Task: estimate the AM05 result for URh₂Si₂ [I4/mmm, no. 139].
Answer: magnetic moment 0.00 Bohr magnetons per atom

Q: What does PBEsol+DMFT give for Fe₂Si (diiron silicide) [P3̄m1, no. 164]?
A: The largest paramagnetic-state d-shell local moment at long times is 2.300 μ_B and the largest instantaneous d-shell magnetic moment is 2.572 μ_B.

Q: What does HSE03 give for Rh₅TlAl₄ [P4/mmm, no. 123] ([100], [001] shear strain component = +2.4%)?
A: The density of states within about 0.2 eV of the Fermi energy is 0.223 states/eV per atom, the strain energy Es is 1.308 meV per atom and the shearing stress (τ) is 1.249 GPa.

Q: What does MACE-MPA-0 (machine-learned potential) give for YInOS2 [P4/nmm]?
A: The modulus of rigidity (Hill average) is 36.56 GPa, the polycrystalline Young's modulus (Hill) is 94.04 GPa, the stiffness matrix element C11 is 142.6 GPa, the stiffness matrix element C12 is 42.71 GPa, the stiffness matrix element C13 is 44.66 GPa and the stiffness matrix element C33 is 113.3 GPa.